DFT results

We ran PET-MAD-S 1.6 (machine-learned potential) on Ca3BeF8 [Cmmm] and found that its volume per atom is 12.2 Å^3/atom.